h-boron nitride, complex formed by a missing B atom and N on the B site (VB–NB), at the measured lattice, charge +1, spin 1, about C2v symmetry, nucleus: N with 3 B at 1.42 to 1.44 Å, 2.91 Å from the atom with the most spin, mean of 2 alike by DFT-HSE06 → integrated p spin density inside the atomic PAW sphere 0.018 electrons
gallium zinc oxide (amorphous, 1 Ga per 1 Zn), Ga atom (bonded to 4 O; 3.63 Å from the defect) at an O vacancy holding two H (charge 0; as two H on metals; the missing O was bonded to 2 Ga and 1 Zn; nearest metals Ga at 1.7 Å, Ga at 2.9 Å, Ga at 3.1 Å, Zn at 3.6 Å and Ga at 3.7 Å) by DFT-r2SCAN (remark: such values missed their lab check; a learned potential made the glass; includes a lasting rearrangement of the glass) → nuclear quadrupole coupling constant C_Q of ⁷¹Ga 8.6 MHz, η_Q 0.33
gas-phase formation of WH(CH₃)₅ and GeH₃CH₃ from W(CH₃)₆ and GeH₄ via ligand exchange by PW6B95-D3(BJ)//ωB97X-D3(BJ) (remark: not checked against measurements) → ΔH of reaction at 298 K -29.9 kJ/mol
cuprite (dicopper oxide), complex formed by a Na atom occupying a Cu lattice site and a Mg atom occupying a Cu lattice site (NaCu–MgCu), charge +1, atom: Cu with 2 O at 1.98 to 1.99 Å, 1 Cu at 2.37 Å and 1 Na at 2.57 Å, 2.6 Å from the defect by PBEsol ΔSCF on r²SCAN geometries (remark: such values missed their lab check, which had only other elements) → ΔE_B(Cu 2p) relative to the perfect crystal 0.27 eV
single interstitial Ge atom in a-Zr₄₁Si₁₁N₄₈, largest-void insertion with ionic relaxation, mean of the per-site values by DFT-r2SCAN (remark: this method missed its lab check; a learned potential made the glass; single hops understate the barrier to diffusion) → activation energy of the lowest-barrier elementary jump 1.11 eV
a Ga dangling bond (backed by three N) near the interface of SiO2 on the polar faces of Al0.25Ga0.75N, 0.6 Å into the Al0.25Ga0.75N from interface 1, the metal face, (0001), of Al0.25Ga0.75N against SiO2, total charge 0, reaction: Ga-F + H2O → Ga-OH + HF by HISS (remark: one path at one site in one model; the climb out of an intermediate well exceeds this barrier; more than one step, with one saddle converged; not checked against measurements) → reverse activation energy 0.06 eV
layered hexagonal (held flat) AlN with Mg on 16.7% of the cation sites and Si on 16.7% of the cation sites, clamped to the wurtzite phase's (0001) plane at 0% biaxial strain, one quasi-random Al32Mg8Si8N48 cell by DFT-r2SCAN (remark: the same calculation in HSE06 missed its lab check) → computed bandgap (counting any defect levels) 3.57 eV
bare Ta(110) surface, C atom (bonded to H and 2 C, and to 2 Ta of the surface; one of 5 alike) of intact adsorbed aniline, surface coverage 0.81 nm⁻² by PBEsol ΔSCF on r²SCAN+rVV10 geometries (remark: not checked against measurements) → core-level C 1s binding-energy shift (relative to C bonded to H and 2 C in gaseous aniline, a mean over 5 such atoms, after adding the adsorbate-free surface's work function) 0.14 eV
2H-aluminum nitride, complex formed by a S atom occupying a N lattice site and a Li atom occupying an Al lattice site (SN–LiAl), charge -1, atom: S with 1 Li at 2.18 Å and 3 Al at 2.18 to 2.21 Å, part of the defect by r²SCAN ΔSCF (remark: such values missed their lab check, which had only other elements) → S 2p core-level binding energy shift relative to substitutional S on the N site in charge state +1 -1.63 eV, initial-state term of ΔE_B(S 2p) (reference: S on the N site, defect charge +1) -1.64 eV, core-hole screening contribution to the S 2p binding-energy shift with respect to substitutional S_N with charge +1 0.01 eV
nonpolar orthorhombic Pbcn polymorph of HfO₂ at cation fractions of 3.12% Ba and 6.25% Ta, fully relaxed, single Hf₂₉Ta₂BaO₆₄ SQS by DFT-r2SCAN (remark: not checked against measurements) → relative energy with respect to the ferroelectric Pca2_1 phase 1.8 meV per formula unit
single H trapped at an O vacancy in amorphous In–Sb–O with an In:Sb cation ratio of 5:1, mean across sites, E_F at CBM, reservoirs ½O₂ and ½H₂ by HSE06 (relaxed in HSE06) (remark: a learned potential made the glass; not checked against measurements) → defect formation energy E^f[X^q] for q = +1 2.69 eV
the gas-phase reaction CH3CH2N(CH3)CH3 → HN(CH3)2 + C2H4 by r²SCAN+rVV10//PBE0-D3(BJ) (remark: not checked against measurements) → molar reaction enthalpy at 298 K 96.3 kJ/mol
the reaction SiICH2CHCH2* → SiCH2CHCH2* + I* on Ni/Si-terminated NiSi(010) (axes b < a < c) by RPBE//rev-vdW-DF2 (remark: not checked against measurements) → ΔE of reaction with adsorbates at infinite separation 0.00 eV
splitting of surface-bound MoO₂Cl₂ into adsorbed MoO₂Cl and one chlorine adatom on the silicon-terminated (110) face of Mo₃Si precovered with 11.8 oxygen atoms per square nanometer, slab cell with a surface area of 1.35 nm² by optB88-vdW//rev-vdW-DF2 (remark: the same calculation in rev-vdW-DF2 missed its lab check on clean surfaces' barriers; the surface itself rearranges; the layer rearranges into a higher form than its reference, and a lower one may exist; it may split as it lands; the layer has a lower arrangement that the search missed) → activation energy from the adsorbed reactant 0.51 eV
Al3Sc [Pm-3m], L12 structure, under a constant hydrostatic pressure of 4 GPa, in tension along [100], other stresses relaxed, stress and strain counted from the hydrostatic state by DFT-r2SCAN (remark: past the first instability in r2SCAN) → true stress at 15% tensile strain 18.8 GPa, true stress at 17.5% tensile strain 19.7 GPa, true stress at 20% tensile strain 20.9 GPa, true stress at 22.5% tensile strain 21.9 GPa, true stress at 25% tensile strain 22.6 GPa, true stress at 27.5% tensile strain 23.1 GPa
indium zinc oxide (amorphous, 1 In per 2 Zn), O atom (bonded to 1 In and 3 Zn; 2.39 Å from the defect) at an O vacancy holding one H (charge -1; as H on metal; the missing O was bonded to 2 In and 2 Zn; nearest metals In at 1.9 Å, Zn at 2.1 Å, Zn at 2.1 Å, In at 2.2 Å and Zn at 3.5 Å) by DFT-r2SCAN (remark: not checked against measurements; a learned potential made the glass; it may ionize in a larger cell; metals trap two of the electrons, and in HSE06 such forms are almost never as stable as charge +1; without the cell's charged background, about 0.2 eV higher per unit of positive charge; with the core hole its sign may differ) → O 1s binding energy shift without final-state effects, relative to the O average in the defect-free film -0.20 eV, ΔE_B(O 1s, initial state) with respect to the same site in the defect-free cell 0.02 eV